Calculated properties

With DFT-r2SCAN, we obtain for monoclinic CsO6ReSr2 (space group Pc, #7) an E_form of -2.43 eV per atom.
Calculations on TlAu2(CN)3 (space group Cm) with DFT-r2SCAN yield an E_form of 0.32 eV per atom.